r2SCAN molecular dynamics run on unsupported monolayer graphene, one impact of a neutral 25 eV Ne atom, incident along the normal, aimed at a point 0.1 Å from the highest C atom, on a line that passes 0.10 Å from C at the top and 1.36 Å from C at the top, slab at 0 K, depths below the host's highest atom, negative above it (remark: one trajectory, not a mean) finished: lattice kinetic energy of the slab at time 51.8 fs = 10.86 eV, lattice kinetic energy of the slab at time 92 fs = 11.90 eV